an O vacancy with added 2 H near the interface of monoclinic HfO2(001) on amorphous SiO2, 0.2 Å into the monoclinic HfO2 from interface 1; DFT-HSE06 (remark: one site in one model; not checked against measurements); total detachment energy of 2 H to free atoms at unchanged charge state 0: 5.39 eV; total detachment energy of 2 H to free atoms at unchanged charge state -1: 5.45 eV; total detachment energy of 2 H to free atoms at unchanged charge state -2: 6.14 eV; binding energy (positive if bound) relative to 2 free H atoms (Fermi level at the CBM of monoclinic HfO2): 6.14 eV
gaseous SiCl, name: chlorosilylidyne radical; G0W0@ωB97X-D3(BJ)//ωB97X-D3(BJ) (remark: not checked against measurements); ionization energy of occupied level 1, counted from the highest, degenerate levels grouped: 7.5 eV; ionization energy of occupied level 2, counted from the highest, degenerate levels grouped: 11.3 eV; ionization energy of occupied level 3, counted from the highest, degenerate levels grouped: 12.0 eV; ionization energy of occupied level 4, counted from the highest, degenerate levels grouped: 12.5 eV; ionization energy of occupied level 5, counted from the highest, degenerate levels grouped: 12.8 eV; ionization energy of occupied level 6, counted from the highest, degenerate levels grouped: 16.0 eV
α-cristobalite SiO2(101) with 4.9 single silanols per nm², band of the antisymmetric Mo-Cl stretch of Cl bonded to Mo (the lower in wavenumber of 2 such; one mode per cell) at the reacting site before the step O-MoCl4* + AlMe3 → O-MoMeCl3* + AlMe2Cl (earlier: MoCl5 binds at O-H and loses Cl as HCl), 1.6 nm² cell; DFT-PBEsol (remark: not checked against measurements; less sure, as it couples to atoms that were held); out-of-plane IR intensity per cell: 3.8 km/mol
alpha-Al$_2$O$_3$, N incorporated on the O sublattice, overall spin moment 0 μB when the defect charge is +3, 1 μB when it is +2; HISS (remark: it has rearranged away from the named sites); ΔQ (+3/+2): 3.57 amu^½ Å; largest atomic displacement between the +3 and +2 charge states: 0.55 Å
cubic AsIn (F$\bar{4}$3m), shear plane (110), shear direction [1$\bar{1}$0], remaining stresses zero; DFT-PBEsol; Cauchy shear stress at 21% shear strain: 2.98 GPa; Cauchy shear stress at 24.5% shear strain: 3.26 GPa; Cauchy shear stress at 28% shear strain: 3.48 GPa; Cauchy shear stress at 31.5% shear strain: 3.59 GPa; Cauchy shear stress at 35% shear strain: 3.58 GPa; Cauchy shear stress at 38.5% shear strain: 3.52 GPa
Si(001)-2×1 surface without adsorbates, band of the symmetric Sn-H stretch of SnH3 bonded to Ge (one mode per cell) at the reacting site after the step SnH4(g) → SnH3* + H* (at neighbouring atoms of two dimers in one row (bare Ge and bare Ge)), 2.4 nm² per periodic cell; r²SCAN+rVV10 (remark: the product may have lower forms); average length of the bonds undergoing the stretching vibration: 1.711 Å; longitudinal Cartesian force constant between the bonded atoms: 12.6 eV/Å²
elementary step SiCl2CH3* → SiClCH3* + Cl* at the Co/Si-terminated (110) surface of CoSi2; RPBE//rev-vdW-DF2 (remark: not checked against measurements); ΔE$_r$ (each adsorbed species calculated separately): 0.03 eV
reaction Cu(P(CH3)3)(Cp)* → Cu(P(CH3)3)* + (Cp)* on Al-terminated θ-CuAl2(001) precovered with 6.6 CH3 per nm², slab cell with a surface area of 1.83 nm²; optB88-vdW//rev-vdW-DF2 (remark: the same calculation in rev-vdW-DF2 missed its lab check on clean surfaces' barriers; the saddle has no imaginary mode on a rigid slab; the surface itself rearranges; the layer rearranges into a higher form than its reference, and a lower one may exist); apparent activation energy relative to the gas-phase reactant: -0.26 eV
cubic O$_3$Y$_2$, pair made of Hf incorporated on the Y sublattice and N incorporated on the O sublattice, charge -1, spin 1/2, on the Y site with 6 O at a mean 2.28 Å, about C1 symmetry, nucleus: Y with 6 O at 2.25 to 2.38 Å, 3.8 Å from the atom with the most spin; r²SCAN on HSE06 geometries (remark: hardly checked against measurements for such a metal; the orbital term is left out, and may be large; the isotropic part lacks core polarization); isotropic HFCC of ⁸⁹Y: -19.2 MHz; ⁸⁹Y dipolar hyperfine coupling constant T (A∥ = A$_{iso}$ + 2T): -2.73 MHz
adsorbate-free Al(111), band of the Al-Cl stretch of Cl bonded to Al (one mode per cell) at the reacting site before the step MoCl4* → MoCl3* + Cl* (earlier: MoCl5 dissociates at its bond to Cl), 1.1 nm² per periodic cell; rev-vdW-DF2; average length of the bonds undergoing the stretching vibration: 2.177 Å
O_i near the a-SiO$_2$/a-InGaZnO$_4$ interface, 4.7 Å into the amorphous InGaZnO4 from interface 1, bonded to 1 In + 1 O + 1 Zn at charge +2, bonded to 1 Ga + 1 In + 1 Zn at charge -2, Fermi level at the VBM of amorphous InGaZnO4, against O2 molecules; HISS (remark: one site in one model; not converged with the cell's size; its depth differs with its charge; not checked against measurements); defect formation energy in charge state +1: -0.67 eV
gaseous SbH2Br, name: bromodihydridoantimony; binary-encounter-Bethe (BEB) theory on G0W0 levels//ωB97X-D3(BJ) (remark: not checked against measurements); electron-impact total ionization cross section (TICS) at 70 eV: 10.0 Å²; electron-impact total ionization cross section (TICS) at 100 eV: 9.16 Å²; electron-impact total ionization cross section (TICS) at 200 eV: 6.63 Å²; electron-impact total ionization cross section (TICS) at 500 eV: 3.62 Å²; electron-impact total ionization cross section (TICS) at 1000 eV: 2.13 Å²
one additional B atom incorporated in an amorphous Ta$_2$N matrix, avg. over cells, w/o ZPE; PBEsol on rescaled r²SCAN geometries (remark: not checked against measurements; a most stable site has a host atom moved to another place, and a lower one may have been missed; a site's energy may be too low, if the glass itself settled; a learned potential made the glass); E$_{sol}$ per atom at the most stable site, α-rhombohedral B reference: -1.64 eV
otherwise H-covered Si(001)-2×1, with its top three layers of Ge, reaction B2H6(g) → BH3* + BH3(g) (dissociative adsorption) at the two atoms of one dimer (bare Ge and bare Ge), 2.36 nm² cell; r²SCAN+rVV10; new B-Ge bond length in the product: 2.08 Å
Sb_Si in the vicinity of the SiO$_2$/Si$_3$N$_4$ heterointerface, z = 1.3 Å into a-SiO$_2$ (z = 0 at interface 2), bonding neighbors: 1 N, 3 O; DFT-r2SCAN (remark: one site in one model; the same calculation in HSE06 missed its lab check); (0/-1) charge transition level above the a-Si$_3$N$_4$ VBM: 0.46 eV
AlH(CH$_3$)$_2$* → Al(CH$_3$)$_2$* + H* reaction on dmap-precovered (2.4 dmap/nm²) NiAl(110) with Al/Ni termination, 1.64 nm² cell, dmap: 1-dimethylamino-2-propoxide; harmonic transition-state theory on rev-vdW-DF2 (remark: this method missed its lab check on clean surfaces' barriers; the layer has a lower arrangement that the search missed; any barrier to entering the layer is left out; only an estimate, as no saddle converged); log10 of the unblocked reaction probability per gas-surface encounter at 300 °C (no blocking by the layer): 0.0
the reaction CH3CH(CH3)OH* → CH3C(CH3)OH* + H* on Ir(111) precovered with 1.9 hfac per nm², 1.61 nm² cell, hfac: hexafluoroacetylacetonate; harmonic transition-state theory on optB88-vdW//rev-vdW-DF2 (remark: the same calculation in rev-vdW-DF2 missed its lab check on clean surfaces' barriers; the barrier may be too low, as DFT didn't follow the whole path; any barrier to entering the layer is left out; may be too fast, as any rise to the separated fragments isn't counted); log10 of the unblocked reaction probability per gas-surface encounter at 300 °C (no blocking by the layer): 0.0
F-terminated m-HfO$_2$($\bar{1}$11) (18.3 F nm⁻²), surface Hf atom (bonded to 3 O and 5 F, and to N of the adsorbate; 1.6 Å below the adsorbate-free surface's top heavy atom) beside intact adsorbed Zr(NMe2)4, surface concentration Γ = 0.76 nm⁻²; r²SCAN on r²SCAN+rVV10 geometries (remark: the surface is metastable, as it has a lower form; a bond of the surface opens; less sure, as electrons probably drifted into a level that the hole pulls down); final-state Bader charge of Hf, including the core-hole charge: 2.79 e
Si dangling bond bonded to two C atoms and one N atom near the interface between nitrided SiO$_2$ and 4H-SiC(11$\bar{2}$0), 0.6 Å into the 4H-SiC from interface 1, total charge 0, reaction: Si• + H2O → Si-OH + H; r²SCAN+rVV10 (remark: one path at one site in one model; the bonds that change differ from those named; not checked against measurements); transition-state energy relative to the isolated neutral dangling bond and gas-phase H$_2$O: 0.36 eV; final-state energy relative to the isolated neutral dangling bond and gas-phase H$_2$O: -0.51 eV
S$_2$W, recoiling S atom, 2H stacking, CN = 3 (W), 150-atom cell, 0 K, cell parameters from r2SCAN+rVV10, launched in the [-0.18 -0.82 1 0.12] direction, 50° off the nearest bond, miss distance 0.8 Å from the W atom 3.9 Å in front, one MD trajectory, 11.9 eV PKA; DFT-r2SCAN (remark: not checked against measurements); stored energy of the relaxed damage: 6.18 eV
HCl(aq) + Al(OH)$_2$(NHAlF$_2$(H$_2$O))(H$_2$O)(aq) → Al(OH)$_2$(NH$_2$)(H$_2$O)(aq) + AlF$_2$Cl(H$_2$O)(aq), 1 mol dm⁻³ in pure water, undissociated forms, no explicit solvent; LC-ωPBE-D3(BJ)/SMD//B3LYP-D4 (remark: checked against only a few measurements); G(products) − G(reactants) at 25 °C: -57.3 kJ mol⁻¹
amorphous gallium-zinc oxide (1:5 Ga:Zn), Zn atom (neighbours O at 1.88, 1.99 and 2.01 Å; nearest metal Ga at 2.70 Å; 1.94 Å from the defect) at an O vacancy with one H 3.4 Å away (charge 0; as H on metal; the missing O was bonded to 1 Ga and 3 Zn; the metals nearest to the vacant site are Ga at 1.6 Å, Zn at 1.9 Å, Zn at 2.4 Å, Zn at 2.5 Å and Zn at 3.3 Å); HSE06 on r²SCAN geometries (remark: not checked against measurements; a learned potential made the glass; the structure isn't a minimum in HSE06; the isotropic part lacks core polarization; this form is never the stable one in HSE06); zinc-67 isotropic hyperfine constant: 139 MHz; smallest-magnitude principal value of the ⁶⁷Zn hyperfine tensor: 127 MHz; intermediate-magnitude principal value of the ⁶⁷Zn hyperfine tensor: 130 MHz; largest-magnitude principal value of the ⁶⁷Zn hyperfine tensor: 159 MHz
gas-phase dissociative electron attachment e⁻ + AsMe2(SiMe3) → AsMe2 + SiMe3⁻; PBE0-D3(BJ)//ωB97X-D3(BJ) (remark: not checked against measurements); thermodynamic energy threshold E$_{thr}$ at 0 K: 2.06 eV
cubic ordered AlSb$_{0.75}$As$_{0.25}$ (P$\bar{4}$3m), Sn incorporated on the Sb sublattice, ordered alloy; DD-RSH-CAM (remark: not converged with the cell's size; this method missed its lab check on levels); 300 K emission peak width (FWHM) for capture of a CBM electron by the 0 charge state: 0.23 eV